formula & symmetry & functional & remark & ΔH_mix relative to Mg3Y2Mn (P4/mmm) and Zn3Y2Mn (P4/mmm) [meV/atom] \\
\hline
Mn2Y4Zn5Mg & I4mm & PET-OMat-S (machine-learned potential) & doubtful: the cell and its end members may not have kept one structure & 2.389 \\